Simulation summary

DFT (LDA) run on CuAgCo (Imm2), pressure: 3 GPa finished: magnetization M = 0.5 Bohr magnetons per atom